Calculated properties

When silicon carbide (P-6m2) is calculated with DFT-LDA (remark: doubtful: it includes the strain energy of another functional's geometry), the energy per atom referenced to the P3m1 structure is 1273 meV/atom.